1. orthorhombic Ga₆Ni₂Zr₃ (Pmmn): r²SCAN plasma frequency 1.88 eV, rms Fermi velocity 2.52 ×10⁵ m/s, resistivity times mean free path 37.9 ×10⁻¹⁶ Ω m², lowest plasma frequency 1.64 eV, highest plasma frequency 2.24 eV, resistivity times mean free path along best axis 27.6 ×10⁻¹⁶ Ω m²
2. hexagonal TiSm₃Sb₅ (P6₃/mcm): r2SCAN+rVV10 plasma frequency 3.28 eV, rms Fermi velocity 5.42 ×10⁵ m/s, resistivity times mean free path 30.0 ×10⁻¹⁶ Ω m², lowest plasma frequency 2.09 eV, highest plasma frequency 4.85 eV, resistivity times mean free path along best axis 16.3 ×10⁻¹⁶ Ω m²
3. tetragonal Al₅MnZr (P4/mmm): r²SCAN plasma frequency 2.81 eV, rms Fermi velocity 4.12 ×10⁵ m/s, resistivity times mean free path 27.7 ×10⁻¹⁶ Ω m², lowest plasma frequency 2.27 eV, highest plasma frequency 3.67 eV, resistivity times mean free path along best axis 17.3 ×10⁻¹⁶ Ω m²
4. orthorhombic GaCa₆Si₂ (Immm): r²SCAN plasma frequency 2.04 eV, rms Fermi velocity 3.09 ×10⁵ m/s, resistivity times mean free path 52.2 ×10⁻¹⁶ Ω m², lowest plasma frequency 1.08 eV, highest plasma frequency 3.18 eV, resistivity times mean free path along best axis 32.2 ×10⁻¹⁶ Ω m²
5. tetragonal Ga₂Pd₃Mn (P4/mmm): r²SCAN plasma frequency 4.95 eV, rms Fermi velocity 6.04 ×10⁵ m/s, resistivity times mean free path 13.3 ×10⁻¹⁶ Ω m², lowest plasma frequency 3.41 eV, highest plasma frequency 5.56 eV, resistivity times mean free path along best axis 10.5 ×10⁻¹⁶ Ω m²
6. tetragonal Sn₂Cu₅Ti (P4/mmm): r²SCAN plasma frequency 4.58 eV, rms Fermi velocity 5.99 ×10⁵ m/s, resistivity times mean free path 15.4 ×10⁻¹⁶ Ω m², lowest plasma frequency 3.67 eV, highest plasma frequency 4.98 eV, resistivity times mean free path along best axis 13.5 ×10⁻¹⁶ Ω m²
7. CeNiC2 (Amm2): r²SCAN plasma frequency 1.80 eV, rms Fermi velocity 1.92 ×10⁵ m/s, resistivity times mean free path 31.6 ×10⁻¹⁶ Ω m², lowest plasma frequency 1.62 eV, highest plasma frequency 2.00 eV, resistivity times mean free path along best axis 26.9 ×10⁻¹⁶ Ω m²
8. rhombohedral Zn₇Ti₆ (R3̄m): r²SCAN plasma frequency 2.80 eV, rms Fermi velocity 2.77 ×10⁵ m/s, resistivity times mean free path 19.1 ×10⁻¹⁶ Ω m², lowest plasma frequency 1.42 eV, highest plasma frequency 3.28 eV, resistivity times mean free path along best axis 14.4 ×10⁻¹⁶ Ω m²
9. trigonal Sc₃N₂ (P3̄m1): r²SCAN plasma frequency 3.28 eV, rms Fermi velocity 4.23 ×10⁵ m/s, resistivity times mean free path 19.8 ×10⁻¹⁶ Ω m², lowest plasma frequency 1.56 eV, highest plasma frequency 3.86 eV, resistivity times mean free path along best axis 14.3 ×10⁻¹⁶ Ω m²
10. orthorhombic MnBa₂SbSe₅ (Cmc2₁): r2SCAN+rVV10 plasma frequency 0.91 eV, rms Fermi velocity 1.45 ×10⁵ m/s, resistivity times mean free path 93.3 ×10⁻¹⁶ Ω m², lowest plasma frequency 0.37 eV, highest plasma frequency 1.29 eV, resistivity times mean free path along best axis 48.5 ×10⁻¹⁶ Ω m²
11. monoclinic ZnAuY₂ (Pm): r²SCAN plasma frequency 3.21 eV, rms Fermi velocity 3.72 ×10⁵ m/s, resistivity times mean free path 19.2 ×10⁻¹⁶ Ω m², lowest plasma frequency 2.18 eV, highest plasma frequency 4.17 eV, resistivity times mean free path along best axis 11.9 ×10⁻¹⁶ Ω m²
12. La2Ru2Zn2C (C2/m): r²SCAN plasma frequency 3.36 eV, rms Fermi velocity 3.77 ×10⁵ m/s, resistivity times mean free path 17.2 ×10⁻¹⁶ Ω m², lowest plasma frequency 2.58 eV, highest plasma frequency 3.93 eV, resistivity times mean free path along best axis 12.5 ×10⁻¹⁶ Ω m²
13. monoclinic PdScAs (P2₁/m): r²SCAN plasma frequency 1.00 eV, rms Fermi velocity 2.39 ×10⁵ m/s, resistivity times mean free path 133 ×10⁻¹⁶ Ω m², lowest plasma frequency 0.76 eV, highest plasma frequency 1.13 eV, resistivity times mean free path along best axis 98.3 ×10⁻¹⁶ Ω m²
14. ZnMn2Se4 (Fd-3m): r²SCAN plasma frequency 2.28 eV, rms Fermi velocity 3.31 ×10⁵ m/s, resistivity times mean free path 32.6 ×10⁻¹⁶ Ω m², spin polarisation of current 100 %
15. hexagonal NbS₂ (P6₃mc): r2SCAN+rVV10 plasma frequency 1.74 eV, rms Fermi velocity 2.07 ×10⁵ m/s, resistivity times mean free path 44.7 ×10⁻¹⁶ Ω m², lowest plasma frequency 1.26 eV, highest plasma frequency 1.94 eV, resistivity times mean free path along best axis 34.7 ×10⁻¹⁶ Ω m²
16. orthorhombic PtZrGe (Pnma): r²SCAN plasma frequency 0.95 eV, rms Fermi velocity 3.26 ×10⁵ m/s, resistivity times mean free path 183 ×10⁻¹⁶ Ω m², lowest plasma frequency 0.86 eV, highest plasma frequency 1.10 eV, resistivity times mean free path along best axis 136 ×10⁻¹⁶ Ω m²